Calculated properties

Calculations on CsCl-type ScAl (biaxial ε<sub>∥</sub> = -1.2%, (001) plane) with r²SCAN (remark: doubtful: differences from other cells or methods may come from unequal k-meshes, smearings or other settings; without LO-TO splitting) yield a highest optical phonon frequency at Γ of 298 cm-1.

With MACE-MPA-0 (machine-learned potential), we obtain for ordered Al<sub>0.5</sub>Ga<sub>1.5</sub>O<sub>3</sub> (Cm) (remark: without LO-TO splitting) a highest optical phonon frequency at Γ of 729 cm-1.